First-principles data

Formula & Space group & Case & Functional & Result \\
\hline
Ta2Nb4C3 & Cm & neutral Nb vacancy (site 3 of 4), 27-atom cell & r²SCAN & mean radial displacement of the defect's first coordination shell (positive outward) 0.097 Å; maximum displacement of a host atom from its unrelaxed position 0.101 Å \\
β-GaS & P63/mmc & Re substituting for S, 1 in 16 & r²SCAN+rVV10 & net spin magnetization integrated over the cell 3 μ_B \\